orthorhombic LiHTe (Pmc2_1), (110)-oriented surface, 11.2 Å thick film / LDA / surface energy per unit area: 0.23 J/m^2